We ran r2SCAN+rVV10 on the (100) surface of Y4RhAg (F-43m) and found that its surface energy γ is 1.32 J m-2.

When the Cu2Ga2STe3 (101) surface (C2) is calculated with r2SCAN+rVV10, the surface energy γ is 0.53 J m-2.

When the Ba2Nb5O9 (101) surface (P4/mmm) is calculated with DFT (r2SCAN), the surface energy γ is 1.48 J m-2.

We ran r2SCAN+rVV10 on the (010) surface of HfMoSb4 (Cm) and found that its surface energy γ is 1.46 J m-2.

When the (221) surface of L12 Pd3Sn (Pm-3m) is calculated with DFT (LDA), the surface energy γ is 1.75 J m-2.

We ran DFT (r2SCAN) on the tysonite-type bismuth trifluoride (21-30) surface and found that its surface energy γ is 0.54 J m-2.

We ran r2SCAN+rVV10 on the AlAu2Ti (311) surface (Fm-3m) and found that its surface energy γ is 1.64 J m-2.

We ran r2SCAN+rVV10 on the Al16Pd7Sc6 (331) surface (Fm-3m) and found that its surface energy γ is 1.72 J m-2.

We ran DFT (r2SCAN) on the C4Ga4Si (10-11) surface (P6_3mc) (remark: may be polar) and found that its surface energy γ is 1.71 J m-2.

We ran DFT (r2SCAN) on the chromium dioxide (101) surface (Pnma) and found that its surface energy γ is 0.78 J m-2.

When the K2MnO7V2 (102) surface (P-42_1m) is calculated with r2SCAN+U, the surface energy γ is 0.42 J m-2.

When the GePt2Y (301) surface (Pnma) is calculated with r2SCAN+rVV10, the surface energy γ is 1.62 J m-2.